According to DFT-r2SCAN, YSiF7 (P2_1) has an isochoric specific heat at 298 K of 0.686 J/(g K).
At the r2SCAN+rVV10 level, Au3K3As2 (R-3m) shows an isochoric specific heat at 298 K of 0.226 J/(g K).
At the DFT-r2SCAN level, YAg2F5 (Pnma) shows an isochoric specific heat at 298 K of 0.453 J/(g K).
According to DFT-r2SCAN, BaCuO2 (Cmcm) has an isochoric specific heat at 298 K of 0.369 J/(g K).
At the r2SCAN+rVV10 level, CdRb2Cl2F2 (I4/mmm) shows an isochoric specific heat at 298 K of 0.423 J/(g K).
At the DFT-r2SCAN level, ScAgSe2 (P-3m1) shows an isochoric specific heat at 298 K of 0.308 J/(g K).
At the DFT-r2SCAN level, V2ZnO6 (P-1) shows an isochoric specific heat at 298 K of 0.621 J/(g K).
At the r2SCAN+rVV10 level, C5H12ClNO2 (P21) shows an isochoric specific heat at 298 K of 1.21 J/(g K).
At the r2SCAN+U level, SrNiSe2O8 (R-3) shows an isochoric specific heat at 298 K of 0.511 J/(g K).
At the r2SCAN+rVV10 level, PdK2Cl4 (P4/mmm) shows an isochoric specific heat at 298 K of 0.505 J/(g K).
According to DFT-r2SCAN, Ca3La3(BO3)5 (P63mc) has an isochoric specific heat at 298 K of 0.522 J/(g K).
According to DFT-r2SCAN, Ca2B2O5 (P21/c) has an isochoric specific heat at 298 K of 0.791 J/(g K).